Calculated properties

With MACE-MPA-0 (machine-learned potential), we obtain for a (112̄0) slab of PdNi [R3̄m, rhombohedral] (4.0 Å film) a surface formation energy of 1.71 J/m2.

With PET-OMat-S (machine-learned potential), we obtain for a (112̄0) slab of TiN [P6̄m2, hexagonal] (10.1 Å film) a surface formation energy of 2.14 J/m2.